DySBr (Pmmn); r2SCAN+rVV10; heat of formation -2.31 eV per atom
delafossite CuCoO2 (R-3m); r2SCANh; heat of formation -1.17 eV per atom
trigonal Mg2SnS2Cl4 (P-3m1); r2SCAN+rVV10; heat of formation -1.66 eV per atom
L10 NiPt (P4/mmm); DFT-r2SCAN; heat of formation -0.13 eV per atom [experiment: Pt0.5Ni0.5 (alloy, Fm-3m): formation enthalpy = -9.264 kJ/mol (298 K, solid solution, from solid Pt and Ni)]
TiV2O7 (P1); r2SCAN+U; heat of formation -2.54 eV per atom
tetragonal MgAu2GeTe4 (I-42m); DFT-r2SCAN; heat of formation -0.25 eV per atom
rhombohedral NaLiYScSeS3 (R3m); DFT-r2SCAN; heat of formation -2.02 eV per atom
cubic Cu2O (Pn-3m); DFT-r2SCAN; heat of formation -0.47 eV per atom [experiment: formation enthalpy = -170 kJ/mol, or -0.587 eV/atom (cuprite)]
Zr5Al2B8 (P-3m1); DFT-r2SCAN; heat of formation -0.86 eV per atom
cubic HfTaNb2 (Fm-3m); DFT-r2SCAN; heat of formation 0.08 eV per atom
Hg4Sn23 (I-43m); r2SCAN+rVV10; heat of formation 0.04 eV per atom
monoclinic Ca4LaBiTa2O12 (P2_1); DFT-r2SCAN; heat of formation -3.13 eV per atom
BaB6O4N4 (Pmna), no spin; DFT-HSE06; heat of formation -1.92 eV per atom
hexagonal V3C2P (P6_3/mmc); DFT-r2SCAN; heat of formation -0.66 eV per atom
rhombohedral Sr5Sm2Rh (R-3m); DFT-r2SCAN; heat of formation -0.21 eV per atom
Na3IrB (P1); DFT-r2SCAN; heat of formation -0.09 eV per atom
tetragonal V5Ge3 (I4/mcm); DFT-r2SCAN; heat of formation -0.42 eV per atom [experiment: formation enthalpy = -331.8 kJ/mol (tetragonal, 298 K)]
Na2InHf2O2N3 (R-3m); DFT-HSE06; heat of formation -1.58 eV per atom
orthorhombic ZnSiN2 (Pna2_1); DFT-r2SCAN; heat of formation -0.97 eV per atom
monoclinic Sc2Te3 (C2/m); optB86b-vdW; heat of formation -1.13 eV per atom
orthorhombic CaDyLuTa2WN6 (C222_1); DFT-r2SCAN; heat of formation -1.49 eV per atom
C11H10BN2F3 (P1); r2SCAN+rVV10; heat of formation -0.19 eV per atom
Rb3B3C12N3H2 (P321); DFT-r2SCAN; heat of formation -0.42 eV per atom
AgGaSnSiP4 (Pc); DFT-r2SCAN; heat of formation -0.20 eV per atom
orthorhombic Ta2NbN5 (Cmcm); DFT-r2SCAN; heat of formation -1.20 eV per atom
CaIn4Te3 (I4/mcm); DFT-HSE06; heat of formation -0.59 eV per atom
sulvanite-type Cu3TaSe4 (P-43m); DFT-r2SCAN; heat of formation -0.60 eV per atom
tetragonal TaO(AsO4) (P4/n); DFT-r2SCAN; heat of formation -2.21 eV per atom
tetragonal MgIn8Pb2 (I4/mmm); DFT-PBEsol; heat of formation -0.01 eV per atom
Si2O(BO3)2 (Cm); DFT-HSE06; heat of formation -2.71 eV per atom
AuSi (Pmma); DFT-r2SCAN; heat of formation 0.04 eV per atom
orthorhombic HgI2 (Cmce); HSE06+D3; heat of formation -0.33 eV per atom [experiment: HgI2 (red α, tetragonal, P42/nmc): formation enthalpy = -105.4 kJ/mol]